First-principles data

Within transition-state theory on r2SCAN+rVV10, the reaction O-H* + MoO2Cl2 → O-MoO2Cl* + HCl at a full inhibitor layer of 1,3-dimethylimidazol-2-ylidene (bound by IMe + H* → C5H9N2*; 0.7 per nm²) on a-SiO2 with an OH site density of 4.1 sites/nm² (1.45 nm² supercell, gas pressure 10 Pa) (remark: not checked against measurements; includes a rearrangement of the surface; one patch of a glass that a learned potential made; the slab has a lower form; with estimated vibrations) is found to have a log10 of the net rate per site in s⁻¹ at 250 °C, ignoring competing reactions of 1.0, a log10 of the net rate per site in s⁻¹ at 400 °C, ignoring competing reactions of 1.5 and a log10 of the net rate per site in s⁻¹ at 550 °C, ignoring competing reactions of 1.2.